Task: estimate the optB88-vdW result for monoclinic ordered GeI1.25Br0.75 (Cm) (remark: doubtful: it includes the strain energy of another functional's geometry).
Answer: mixing enthalpy with respect to P-3m1 GeI2 and P-3m1 GeBr2 6.859 meV/atom